Calculated properties

WSnO4 (space group Pnna, #52), under biaxial strain of +0.75% in the (100) plane; DD-RSH-CAM (remark: doubtful: the cell may not be fully relaxed); calculated minimum direct band gap 2.812 eV; vs observed: unstrained WSnO4 (β, P213): band gap 2.7 eV (approximate)
Ru4S3OCl4 (space group P3m1, #156); BEEF-vdW (remark: doubtful: it relaxed to a cell whose proportions differ from the given one's by over 8%); average DOS within approximately ±0.4 eV of the Fermi level 0.795 states/eV per atom; DOS spin polarization near EF -16.14 %; maximum local spin moment 0.437 Bohr magnetons
PdAlSn (space group F-43m, #216); LDA; average DOS within approximately ±0.4 eV of the Fermi level 0.318 states/eV per atom; alloy formation enthalpy from the Fm-3m parent compounds PdAl2 and PdSn2 -0.897 meV per atom
CuAl2Se3Br (space group Cm, #8); HSE06; calculated minimum direct band gap 2.471 eV
TaVPd2Al2 (space group P-4m2); LDA; bulk modulus B 164 GPa
TiVS4 (space group P2/m, #10); PBEsol+SOC; average DOS within approximately ±0.4 eV of the Fermi level 0.553 states/eV per atom; maximum local spin moment 0.743 Bohr magnetons; max. abs. orbital moment on a single atom 0.014 Bohr magnetons
CaSc2SnO6 (space group R3, #146); r2SCAN; static relative permittivity 14.6
In3Al3NP5 (space group P3m1, #156); LAK (remark: doubtful: the gap is so narrow that the bands may be crossed or inverted); calculated VBM–CBM gap 0.12 eV
TaPt2 (space group Cmcm, #63); vdW-DF-C09 (remark: doubtful: it includes the strain energy of another functional's geometry); E_form -0.76 eV atom⁻¹
In4GaBSb6 (space group C222, #21); PET-OMat-S (machine-learned potential); Debye temperature from elastic constants 207.3 K
Cu6Ga2N (space group Fm-3m, #225); MS2; E_form 0.16 eV atom⁻¹
Mg3Sc4Ru (space group P4/mmm, #123); SevenNet-l3i5 (machine-learned potential); bulk modulus B 55 GPa